{"compound": "Al2GaPN2", "space_group": "C2", "method": "RPA@r2SCAN", "energy of mixing ΔE_mix (reference states: Al2GaP3 and Al2GaN3, both in space group Immm) [meV/atom]": 321.0}